Computed values

According to r2SCAN, Hf3GeO8 (P2) has an optical absorption threshold at 10 per micron of 5.340 eV, a 589 nm reflectivity of 12.79 %, a RI at 589 nm of 2.114, an extinction coefficient at 589 nm of 0.000, a RI at 193 nm of 2.986 and an extinction coefficient at 193 nm of 0.676. At the r2SCAN level, TlLaIn2Cl6 (R3) (remark: doubtful: it relaxed to a cell whose proportions differ from the given one's by over 8%) shows an optical absorption threshold at 10 per micron of 3.775 eV, a 589 nm reflectivity of 12.05 %, a RI at 589 nm of 2.063, an extinction coefficient at 589 nm of 0.000, a RI at 193 nm of 1.993 and an extinction coefficient at 193 nm of 1.537. At the DD-RSH-CAM level, TlLaInCuCl<sub>6</sub> (R3) shows an optical absorption threshold at 10 per micron of 4.410 eV, a 589 nm reflectivity of 11.64 %, a RI at 589 nm of 2.036, an extinction coefficient at 589 nm of 0.000, a RI at 193 nm of 2.194 and an extinction coefficient at 193 nm of 0.525. According to PBEsol, MgAg2GeSe4 (C2) has an optical absorption threshold at 10 per micron of 1.512 eV, a 589 nm reflectivity of 24.24 %, a RI at 589 nm of 2.482, an extinction coefficient at 589 nm of 0.990, a RI at 193 nm of 1.881 and an extinction coefficient at 193 nm of 2.047. At the HLE16 level, the O<sub>C</sub> defect in 2H-SiC (P6<sub>3</sub>mc) (1 out of 18) shows an optical absorption threshold at 10 per micron of 1.274 eV, a 589 nm reflectivity of 18.38 %, a RI at 589 nm of 2.480, an extinction coefficient at 589 nm of 0.208, a RI at 193 nm of 3.928 and an extinction coefficient at 193 nm of 1.386. At the r2SCAN level, benitoite-type BaSi<sub>4</sub>O<sub>9</sub> shows an optical absorption threshold at 10 per micron of 7.682 eV, a 589 nm reflectivity of 6.269 %, a RI at 589 nm of 1.668, an extinction coefficient at 589 nm of 0.000, a RI at 193 nm of 1.893 and an extinction coefficient at 193 nm of 0.017. According to PBEsol, Cu2AlBS4 (C2) has an optical absorption threshold at 10 per micron of 2.889 eV, a 589 nm reflectivity of 27.03 %, a RI at 589 nm of 3.166, an extinction coefficient at 589 nm of 0.017, a RI at 193 nm of 2.926 and an extinction coefficient at 193 nm of 1.539. At the r2SCAN level, MgTeO4 (F-43m) shows an optical absorption threshold at 10 per micron of 4.626 eV, a 589 nm reflectivity of 3.727 %, a RI at 589 nm of 1.478, an extinction coefficient at 589 nm of 0.000, a RI at 193 nm of 1.304 and an extinction coefficient at 193 nm of 0.004. According to PBE0, Rb2LiSb (Cmcm) has an optical absorption threshold at 10 per micron of 2.864 eV, a 589 nm reflectivity of 20.92 %, a RI at 589 nm of 2.686, an extinction coefficient at 589 nm of 0.006, a RI at 193 nm of 1.113 and an extinction coefficient at 193 nm of 1.049. According to GW (G₀W₀@HSE06), SrPbTi<sub>6</sub>O<sub>14</sub> (Pm) has an optical absorption threshold at 10 per micron of 5.359 eV, a 589 nm reflectivity of 13.96 %, a RI at 589 nm of 2.193, an extinction coefficient at 589 nm of 0.000, a RI at 193 nm of 2.891 and an extinction coefficient at 193 nm of 1.268. At the LC-ωPBE level, arsenopyrite-type RhP<sub>2</sub> shows an optical absorption threshold at 10 per micron of 5.749 eV, a 589 nm reflectivity of 26.00 %, a RI at 589 nm of 3.081, an extinction coefficient at 589 nm of 0.000, a RI at 193 nm of 4.555 and an extinction coefficient at 193 nm of 1.097. According to HSE06, Ca2Ag3AuSi2S8 (P2) has an optical absorption threshold at 10 per micron of 3.447 eV, a 589 nm reflectivity of 20.22 %, a RI at 589 nm of 2.634, an extinction coefficient at 589 nm of 0.015, a RI at 193 nm of 2.427 and an extinction coefficient at 193 nm of 1.591. According to evGW0@r²SCAN, Ag<sub>2</sub>SiS<sub>3</sub> (Cmc2<sub>1</sub>) has an optical absorption threshold at 10 per micron of 3.545 eV, a 589 nm reflectivity of 18.72 %, a RI at 589 nm of 2.525, an extinction coefficient at 589 nm of 0.000, a RI at 193 nm of 2.572 and an extinction coefficient at 193 nm of 1.464. According to r2SCAN, B4C2SeS (I-4) has an optical absorption threshold at 10 per micron of 4.284 eV, a 589 nm reflectivity of 24.03 %, a RI at 589 nm of 2.923, an extinction coefficient at 589 nm of 0.005, a RI at 193 nm of 4.055 and an extinction coefficient at 193 nm of 2.184. At the mBJ level, Ba<sub>2</sub>GeAs<sub>2</sub> (P2<sub>1</sub>/c) shows an optical absorption threshold at 10 per micron of 1.494 eV, a 589 nm reflectivity of 36.09 %, a RI at 589 nm of 3.575, an extinction coefficient at 589 nm of 1.203, a RI at 193 nm of 1.241 and an extinction coefficient at 193 nm of 1.961. At the r2SCAN level, Cs2LiAgBr4 (P4mm) shows an optical absorption threshold at 10 per micron of 4.574 eV, a 589 nm reflectivity of 8.641 %, a RI at 589 nm of 1.833, an extinction coefficient at 589 nm of 0.000, a RI at 193 nm of 2.391 and an extinction coefficient at 193 nm of 0.453. At the HSE06 level, TiSe2O6 (P21/c) shows an optical absorption threshold at 10 per micron of 4.266 eV, a 589 nm reflectivity of 12.55 %, a RI at 589 nm of 2.097, an extinction coefficient at 589 nm of 0.000, a RI at 193 nm of 2.095 and an extinction coefficient at 193 nm of 0.895. According to r2SCAN, SrCa<sub>3</sub>Zr<sub>4</sub>O<sub>12</sub> (Pm) has an optical absorption threshold at 10 per micron of 4.902 eV, a 589 nm reflectivity of 12.78 %, a RI at 589 nm of 2.113, an extinction coefficient at 589 nm of 0.000, a RI at 193 nm of 2.493 and an extinction coefficient at 193 nm of 1.168. At the SOGGA11-X level, Cd<sub>2</sub>Zn<sub>3</sub>HgS<sub>3</sub>Se<sub>3</sub> (Cm) shows an optical absorption threshold at 10 per micron of 4.127 eV, a 589 nm reflectivity of 15.11 %, a RI at 589 nm of 2.272, an extinction coefficient at 589 nm of 0.000, a RI at 193 nm of 2.643 and an extinction coefficient at 193 nm of 0.908. According to PBEsol, the Pb<sub>Mo</sub> defect (site 1 of 2) in β-MgMoO<sub>4</sub> (C2/m) (1 out of 4) has an optical absorption threshold at 10 per micron of 3.542 eV, a 589 nm reflectivity of 14.30 %, a RI at 589 nm of 2.183, an extinction coefficient at 589 nm of 0.240, a RI at 193 nm of 2.073 and an extinction coefficient at 193 nm of 0.862. According to HSEsol+SOC, Ca<sub>6</sub>Si<sub>2</sub>NF (Fm-3m) has an optical absorption threshold at 10 per micron of 1.290 eV, a 589 nm reflectivity of 34.46 %, a RI at 589 nm of 3.431, an extinction coefficient at 589 nm of 1.144, a RI at 193 nm of 1.009 and an extinction coefficient at 193 nm of 1.777. At the r2SCAN level, Li<sub>4</sub>CaBi<sub>2</sub> (C2/m) shows an optical absorption threshold at 10 per micron of 2.118 eV, a 589 nm reflectivity of 39.02 %, a RI at 589 nm of 4.280, an extinction coefficient at 589 nm of 0.442, a RI at 193 nm of 0.818 and an extinction coefficient at 193 nm of 1.840. At the PBEsol level, ScBiO<sub>3</sub> (P-1) shows an optical absorption threshold at 10 per micron of 2.872 eV, a 589 nm reflectivity of 21.21 %, a RI at 589 nm of 2.708, an extinction coefficient at 589 nm of 0.000, a RI at 193 nm of 2.098 and an extinction coefficient at 193 nm of 1.890. According to PBEsol, CsTl<sub>3</sub>K<sub>4</sub>S<sub>4</sub> (Pm) has an optical absorption threshold at 10 per micron of 2.346 eV, a 589 nm reflectivity of 26.84 %, a RI at 589 nm of 3.127, an extinction coefficient at 589 nm of 0.257, a RI at 193 nm of 1.231 and an extinction coefficient at 193 nm of 1.088.